ordered Hf₀.₅Zr₀.₅S₂ (#10), sheet, 3-layer
functional: optB88-vdW
ionization energy: 6.79 eV